formula & system & functional & remark & charge state with the lowest formation energy at every Fermi level in the Si$_{0.75}$Ge$_{0.25}$ gap [e] \\
\hline
Si dangling bond (backed by three Si) with N in place of the Si near the interface of SiO2 on Si0.75Ge0.25(001) strained to Si & 0.8 Å into the Si0.75Ge0.25 from interface 2 & HSE06 & one site in one model; shallow levels aren't counted & 0.00 \\